A neutral Tl vacancy (site 2 of 2) in AuTlSb (space group Pna21) (24-atom cell) was studied in N12, where its density of states within about 0.4 eV of the Fermi energy equals 0.341 states/eV per atom.